Computed values

1. ordered NiGe0.25Si0.75 (space group Pm, #6), under uniaxial strain of +2% in the [010] direction: DFT-r2SCAN electronic DOS in a window of about ±0.2 eV centered on the Fermi energy 0.244 states/eV per atom
2. BaSr2Ge3O9 (space group P4/mmm), +4.5% biaxial strain in the (110) plane: DFT-r2SCAN average volume per atom 12.2 Å^3/atom
3. TiSi2C3 (space group I-4m2, #119), ε_biax = -2% in the (001) plane: GW (G0W0@PBE) calculated band gap 1.31 eV
4. PbZrNAs (space group P3m1, #156): DFT (LDA) electronic DOS in a window of about ±0.2 eV centered on the Fermi energy 0.423 states/eV per atom, ⟨vF⟩ 6.801 10⁵ m/s
5. B2 PtAl, ε_biax = +0.75% in the (001) plane: PET-OMAD-S (machine-learned potential) average volume per atom 14.3 Å^3/atom
6. BaSrZr2O6 (space group P4/mmm): DFT-PBEsol length of lattice vector a 4.162 Å, lattice parameter c 8.322 Å, ρ_calc 5.798 g/cm³, average distance from each atom to its closest neighbor 2.244 Å, shortest center-to-vertex distance in the Sr coordination polyhedron 2.903 Å, longest Sr–neighbour distance in the first coordination sphere 2.943 Å
7. ZrSnS2Se2 (space group P3m1, #156): HSE06@PBE calculated minimum vertical band gap 2.142 eV
8. In3AsSb2 (space group Imm2, #44), uniaxial [100] strain of +1.5%, laterally clamped: MACE-MPA-0 (machine-learned potential) strain-induced change in total energy 1.727 meV per atom, applied uniaxial stress (σ > 0 for tension) 1.070 GPa
9. beta-CuCl, +3% biaxial strain in (0001), no Poisson relaxation: DFT-PBEsol lowest optical-branch frequency at the BZ center (negative for an imaginary mode) 34.22 cm^-1
10. PbSiC2 (space group P6_3mc, #186), using the SnSiC2 cell parameters: PBEsol0 calculated band gap 2.64 eV
11. Na2LaYO4 (space group C2/m, #12), under uniaxial strain of -3% in the [100] direction: DFT-PBE average volume per atom 15.1 Å^3/atom
12. Si2C3 (space group R3m, #160): rev-vdW-DF2 length of lattice vector a 2.817 Å, lattice parameter c 42.00 Å, ρ_calc 3.183 g/cm³, average distance from each atom to its closest neighbor 1.742 Å
13. Ni9Pt2Mn (space group P4/mmm, #123): DFT-PBEsol (remark: doubtful: it includes the strain energy of another functional's geometry) ΔHf -0.05 eV atom⁻¹
14. LiCu3In2 (space group P-3m1): DFT-PBEsol electronic DOS in a window of about ±0.4 eV centered on the Fermi energy 0.376 states/eV per atom
15. ordered CdSe0.375Te0.625 (space group Pm, #6), uniaxial [010] strain of -3.6%, laterally clamped: DFT (LDA) strain-induced change in total energy 10.34 meV per atom, applied uniaxial stress (σ > 0 for tension) -2.842 GPa
16. NbMoS4 (space group P-6m2, #187), ε_biax = +1.5% in the (0001) plane: PBE+D3(BJ) average volume per atom 18.5 Å^3/atom
17. Ta2Se5 (space group Cmmm): DFT-PBE calculated band gap 0.00 eV
18. SbTaO4 (space group Cmmm): DFT-r2SCAN electron effective mass m* 0.45 m₀
19. HfTiV2O8 (space group Cm, #8), ε_biax = -1.2% in the (010) plane: DFT-PBEsol longest Hf–neighbour distance in the first coordination sphere 2.106 Å, (010) out-of-plane strain 0.801 %
20. Pb3Be3S2Se4 (space group P4mm, #99): PET-OMat-S (machine-learned potential) average volume per atom 23.8 Å^3/atom
21. ordered Hf0.5Zr0.5O2 (space group R-3m, #166), P = 4.5 GPa: SCAN electron effective mass m* 0.91 m₀
22. TiTaCN (space group P3m1, #156): PET-OMat-S (machine-learned potential) compression modulus 257 GPa
23. PbCdGeTe4 (space group I-4): PET-MAD-S 1.6 (machine-learned potential) (remark: without LO-TO splitting) highest Γ-point phonon frequency 233 cm^-1
24. AgAuS (space group Fddd, #70), ε_biax = +1.2% in the (001) plane: DFT-PBEsol longest S–neighbour distance in the first coordination sphere 2.307 Å, (001) out-of-plane strain -2.039 %